Simulation summary

KCaSb in P4/nmm / HSE06+BSE / median energy of optical transitions: 3.279 eV
ordered K0.5Na0.5CsSe in P4mm / DFT (LDA) / median energy of optical transitions: 4.276 eV / orientationally averaged effective hole mass (harmonic average): 1.369 m_e
ordered KRbS0.5Se0.5 in P4mm / DFT-PBEsol / median energy of optical transitions: 5.169 eV
BiNbO4 in C2 / DFT-r2SCAN / median energy of optical transitions: 6.465 eV
BeO in P42/mnm / DFT-r2SCAN / median energy of optical transitions: 15.16 eV
BeTe in P42/mnm / G0W0+BSE / median energy of optical transitions: 5.435 eV
LaSeCl in F-43m / DFT-PBEsol / median energy of optical transitions: 5.619 eV / Poisson's ratio (Hill): 0.349 / speed of sound (longitudinal, polycrystalline): 4.101 km s⁻¹ / polycrystalline transverse sound velocity: 1.975 km s⁻¹ / Debye characteristic temperature from elastic data: 218.4 K
Mg5CdO6 in P-6m2 / mBJ / median energy of optical transitions: 12.62 eV
CaBiO2I in I4mm / mBJ / median energy of optical transitions: 6.837 eV
Rb2NaInCl6 in Fm-3m / revTPSS / median energy of optical transitions: 9.535 eV
SrHgF4 in P4/mmm, constrained to the CaHgF4 lattice / DFT-r2SCAN / median energy of optical transitions: 13.09 eV
Na2OsZnC6N6 in Fm-3m / DFT-PBEsol / median energy of optical transitions: 7.340 eV / orientationally averaged effective hole mass (harmonic average): 1.552 m_e
SrSn2S3 in I4/mmm, on the lattice of CaSn2S3 / DFT-HSE06 / median energy of optical transitions: 2.507 eV
Sr2MgSe3 in Immm, constrained to the Ca2MgSe3 lattice / LAK / median energy of optical transitions: 6.995 eV
NaAgGa2O4 in R-3m, SL with (m, n) = (1, 1) / DFT-PBEsol / median energy of optical transitions: 5.259 eV
NaO in P42/mnm / HSE06+BSE / median energy of optical transitions: 7.087 eV